Simulation summary

## TbFeSi [P4/nmm]
r2SCAN results
bare conduction-electron plasma energy Ep: 2.04 eV
energy of the lowest plasmon mode: 16.06 eV
solar-weighted absorptance of an optically thick sample: 48 %
visible light transmittance of a 10 nm film: 35 %
⟨ε2^inter⟩ (800–2500 nm): 31

## AuSnSe2 [R-3m]
r2SCAN+rVV10 results
bare conduction-electron plasma energy Ep: 3.28 eV
lowest principal unscreened plasma frequency: 2.85 eV
energy of the lowest plasmon mode: 1.14 eV
onset of interband transitions: 1.59 eV
width of the transparency window above the plasmon: 0.45 eV
solar-weighted absorptance of an optically thick sample: 68 %

## Ba2Y3S6 [C2/m]
r2SCAN+rVV10 results
bare conduction-electron plasma energy Ep: 2.57 eV
lowest principal unscreened plasma frequency: 2.41 eV
energy of the lowest plasmon mode: 1.19 eV
width of the transparency window above the plasmon: 2.17 eV
solar-weighted absorptance of an optically thick sample: 75 %
visible light transmittance of a 10 nm film: 93 %

## MgAgAl [Amm2]
r2SCAN results
bare conduction-electron plasma energy Ep: 4.44 eV
lowest principal unscreened plasma frequency: 4.36 eV
energy of the lowest plasmon mode: 11.47 eV
−Re(ε)/Im(ε) at a wavelength of 633 nm: 0.90
solar-weighted absorptance of an optically thick sample: 24 %
visible light transmittance of a 10 nm film: 16 %

## Ti2VRh9 [P4/mmm]
r2SCAN results
bare conduction-electron plasma energy Ep: 5.62 eV
lowest principal unscreened plasma frequency: 5.34 eV
energy of the lowest plasmon mode: 9.51 eV
−Re(ε)/Im(ε) at a wavelength of 633 nm: 0.01
solar-weighted absorptance of an optically thick sample: 31 %
visible light transmittance of a 10 nm film: 7 %

## Ca2PdAlO6 [P21/c]
r2SCAN results
bare conduction-electron plasma energy Ep: 1.63 eV
solar-weighted absorptance of an optically thick sample: 76 %
visible light transmittance of a 10 nm film: 68 %
width of the hyperbolic frequency range: 0.00 eV
⟨ε2^inter⟩ (800–2500 nm): 1.9

## TaPt9In2 [P4/mmm]
r2SCAN results
bare conduction-electron plasma energy Ep: 2.86 eV
energy of the lowest plasmon mode: 23.30 eV
solar-weighted absorptance of an optically thick sample: 40 %
visible light transmittance of a 10 nm film: 10 %
width of the hyperbolic frequency range: 0.00 eV
⟨ε2^inter⟩ (800–2500 nm): 32

## PtAgAu3 [C2/c]
r2SCAN results
bare conduction-electron plasma energy Ep: 6.42 eV
lowest principal unscreened plasma frequency: 5.77 eV
energy of the lowest plasmon mode: 22.22 eV
−Re(ε)/Im(ε) at a wavelength of 633 nm: 0.48
solar-weighted absorptance of an optically thick sample: 32 %
visible light transmittance of a 10 nm film: 31 %